First-principles data

[LDA] CdZnSe2 (space group P3m1), (11-20) surface, 6.2 Å film: VBM depth below vacuum = 6.08 eV